Simulation summary

L12 Ni3Ge | SevenNet-0 (machine-learned potential) (remark: without LO-TO splitting) | highest Γ-point phonon frequency: 229 cm-1